Simulation summary

r2SCAN meta-GGA run on amorphous In-Zn oxide (In:Zn = 2:1), O atom (bonded to 3 In; 3.35 Å from the defect) at an O vacancy (charge +2; the missing O was bonded to 3 In and 1 Zn; nearest metals In at 2.1 Å, In at 2.2 Å, Zn at 2.3 Å, In at 2.7 Å and Zn at 3.2 Å) (remark: such values missed their lab check; a learned potential made the glass; includes a lasting rearrangement of the glass) finished: ¹⁷O QCC (C_Q) = 5.06 MHz, quadrupolar asymmetry parameter ηQ = 0.44
HSE06 on r²SCAN geometries run on melt-quenched amorphous InGaZnO₄ (quench rate 270 K/ps), O atom (bonded to 1 In and 2 Ga; 3.42 Å from the defect) at an O vacancy (charge 0; the missing O was bonded to 1 In, 1 Ga and 2 Zn; nearest metals Ga at 1.5 Å, Zn at 1.8 Å, In at 2.3 Å, Zn at 2.6 Å and Ga at 3.4 Å) (remark: such values missed their lab check; a learned potential made the glass; the structure isn't a minimum in HSE06; includes a lasting rearrangement of the glass) finished: ¹⁷O QCC (C_Q) = 5.34 MHz